Computed values

formula; space group; case; functional; remark; result
O vacancy holding one H in amorphous Sn-Zn oxide (Sn:Zn = 2:1); -; mean value over the sites; HSE06 + transition-state theory with r2SCAN prefactors; "a learned potential made the glass; not checked against measurements; in r2SCAN it would probably ionise first at some sites"; "log10 rate constant (s⁻¹) at 100 °C for transfer of H from metal to oxygen forming OH, lowest-barrier path, charge state +1 -0.4; log10 rate constant (s⁻¹) at 250 °C for transfer of H from metal to oxygen forming OH, lowest-barrier path, charge state +1 3.5; log10 rate constant (s⁻¹) at 400 °C for transfer of H from metal to oxygen forming OH, lowest-barrier path, charge state +1 5.7"
(101̄4) FeCl₂ surface; -; reaction Fe* + 2 Cl* + CH3CN(g) → Fe vacancy + FeCl2(CH3CN)(g) at a top Fe atom (originally bonded to 5 Cl), 1.50 nm² surface cell; HSE06-D3(BJ)//r2SCAN+rVV10; "not checked against measurements; includes a rearrangement of the surface; the vacancy's form may be peculiar to r2SCAN+rVV10"; overall energy of reaction per atom etched 2.58 eV
alpha-aluminum(III) oxide; R3̄c; Ca–Zr defect pair (Ca(Al)–Zr(Al)), charge +1, spin 1/2, about C1 symmetry, nucleus: Al with 6 O at 1.80 to 2.01 Å, 1.97 Å from the atom with the most spin; DD-PBE0 on HSE06 geometries; the isotropic part lacks core polarization; "a_iso(²⁷Al) -16.9 MHz; axial part b of the aluminum-27 hyperfine interaction (A∥ = A_iso + 2b) -0.54 MHz"
amorphous Ta3N5; -; reaction Ta-N + H2 → Ta-H + H-N of one molecule with one Ta-N bond, at one 2.2 Å bond picked for a low transition state, with the attacked Ta bonded to 6 N, and the leaving N to 4 Ta at angles of 96°, 98° and 160° to the bond; PBE0-D3(BJ) on r2SCAN+rVV10 geometries; "barely checked against measurements; a learned potential made the glass; probably about 0.2 eV too low, to judge by coupled cluster on molecules; the search is unsure in glasses with a metal; the attacked bond doesn't fully break"; "ΔE‡ (relative to the separated gas molecule and glass) 0.65 eV; activation barrier ΔE‡ referenced to the molecule's most stable precursor state at the bond 0.39 eV"
gas-phase ligand exchange Rh(hfac)(CO)2 + SiH2Cl2 → RhH(CO)2 + SiHCl2OC(CF3)(CHC(CF3)(O)); -; hfac: hexafluoroacetylacetonate; PW6B95-D3(BJ)//ωB97X-D3(BJ); "not checked against measurements; the saddle lies below the separated products"; enthalpy of activation at 298 K (singlet pathway, from separated reactants) 78.6 kJ mol⁻¹
Ga₂O₃ in the amorphous phase; -; "Ga atom (neighbours O at 1.82, 1.85 and 1.93 Å; nearest metal Ga at 2.61 Å; 3.27 Å from the defect) with the most spin in its sphere at an O vacancy holding one H (charge 0; as H on metal; the missing O was bonded to 3 Ga; nearest metals Ga at 1.5 Å, Ga at 2.0 Å, Ga at 3.0 Å, Ga at 3.2 Å and Ga at 3.3 Å)"; HSE06 on r2SCAN geometries; "not checked against measurements; a learned potential made the glass; this method's Ga and In couplings were 30 to 70% too small in two measured radicals; the isotropic part lacks core polarization; this form is never the stable one in HSE06"; "⁶⁹Ga isotropic hyperfine coupling constant 2063 MHz; smallest-magnitude principal component of the ⁶⁹Ga HFC tensor 1992 MHz; gallium-69 principal hyperfine parameter A of intermediate magnitude 1995 MHz; ⁶⁹Ga hyperfine tensor eigenvalue of greatest magnitude 2201 MHz"
Nb; Im-3m; F migration by the interstitial mechanism, under 1 bar each of HF and H2, as if the solution stayed dilute and no compound formed; PBEsol + harmonic transition-state theory on rescaled r2SCAN geometries and vibrations; not checked against measurements; "log₁₀ of the permeability Φ (atoms m⁻¹ s⁻¹) at 100 °C -3.4; log₁₀ of the permeability Φ (atoms m⁻¹ s⁻¹) at 400 °C 5.9; log₁₀ of the permeability Φ (atoms m⁻¹ s⁻¹) at 800 °C 10.4"
antiferrodistortive strontium titanium trioxide; -; Mg–Nb defect pair (Mg(Ti)–Nb(Ti)), charge -1, atom: Mg with 6 O at 2.01 to 2.03 Å, part of the defect; PBEsol ΔSCF on r2SCAN geometries; "such values missed their lab check, which had only other elements; the frozen core may make Mg's shifts 10 to 20% too large"; Mg 2p core-level shift with respect to Mg_Ti in the -2 charge state -0.01 eV
a bilayer of GaSe-type GaInSe2 (Se-In-Ga-Se from the bottom) on ZrSe2 sliding from AbC AccA to AbC BaaB stacking; -; sites lettered from the bottom, anions in capitals, strained to a common lattice; r2SCAN+rVV10; not checked against measurements; "lattice constant a 3.832 Å; equibiaxial strain in the ZrSe₂ layer 1.07 %; biaxial strain of the GaSe-type GaInSe2 (Se-In-Ga-Se from the bottom) layer -1.04 %; magnitude of the electrostatic potential step across a lone GaSe-type GaInSe2 layer on this lattice 0.293 V; Δ(V_vac,top − V_vac,bottom) -61.8 mV; out-of-plane 2D switchable polarisation (magnitude of ΔPz/2) 0.274 pC/m"
Si–N bond cleavage by aqueous HF₂⁻ in the silicon nitride cluster model SiF₃-N(SiH₃)₂; -; 1 M etchant, 2 more waters treated explicitly, associative channel; r2SCAN-D4/SMD//B3LYP-D4; "this method missed its lab check; the change with temperature is unreliable; ωB97M-V's Si-N barriers are far below those from measured etch rates"; log10 of the Eyring rate constant per bond (s⁻¹) at 80 °C and 1 M etchant 7.7
α-quartz SiO2; P3221; Hf on Si's site next to Hf on Si's site, charge +1, spin 1/2, about C1 symmetry, nucleus: Hf with 6 O at 1.90 to 2.84 Å, part of the defect, 2.14 Å from the atom with the most spin; HSE06; the isotropic part lacks core polarization; "isotropic hyperfine coupling constant of ¹⁷⁷Hf -29.5 MHz; ¹⁷⁷Hf anisotropic hyperfine parameter b (A∥ = a + 2b) -0.36 MHz"
rhombohedral barium metatitanate; -; substitutional N impurity at the O site, using elemental reference phases for the atomic chemical potentials; HSE06; not checked against measurements; "formation energy with the Fermi level at midgap 4.94 eV; defect charge state q (EF at midgap) -1 e; formation energy at the VBM for charge state +4 -1.29 eV; formation energy at the VBM for charge state +3 -0.10 eV; formation energy at the VBM for charge state +2 1.67 eV; formation energy at the VBM for charge state -1 7.02 eV"